* bare Ir(111), ordered monolayer of the alcohol C12H26O (R-OH → RO* + ½ H2, R = dodecyl): rev-vdW-DF2 (remark: not checked against measurements; a thicker slab probably binds a little more strongly; a small difference, which magnifies errors) ΔE per added molecule (3.93 → 4.49 molecules/nm², ΔE < 0 favorable) -0.6 eV, ΔE per added molecule (4.49 → 5.24 molecules/nm², ΔE < 0 favorable) -0.4 eV
* α-cristobalite SiO<sub>2</sub>(101) surface with a single-silanol density of 4.9 nm⁻², reaction O-Co(C5H5)* + NH3 → O-Co(NH2)* + CpH (co-reactant's ligand exchange; following O-H* + CoCp2 → O-Co(C5H5)* + CpH; the grafted Co is bonded to one O and one OH of the surface), in-plane supercell area 1.63 nm²: rev-vdW-DF2//r2SCAN+rVV10 (remark: r2SCAN+rVV10 missed its lab check on barriers; a spin crossing wasn't calculated; the reference surface isn't in its lowest form) transition-state energy relative to the adsorbed state 1.70 eV, reverse activation barrier measured from the adsorbed final state 0.35 eV, overall energy barrier including desorption (largest rise from any state to a later one) 2.89 eV